Simulation summary

With DFT-r2SCAN, we obtain for Eu2Ru2O7 [Fd-3m] a wavelength of the dip in reflectivity of 500 nm and a R$_{min}$ at the reflectivity dip of 21 %.
With DFT-r2SCAN, we obtain for ZrMn$_{2}$GeC [Cmcm] a zz component of the C electric-field-gradient tensor in its principal axis system of -2.17 ×10²¹ V/m² and an EFG asymmetry parameter η at the C site of 0.18.